TiGe3O8 [Immm] was studied in LAK (remark: doubtful: it includes the strain energy of another functional's geometry), where its energy of mixing ΔE_mix (reference states: GeO2 and TiO2, both in space group P42/mnm) equals 24.80 meV per atom.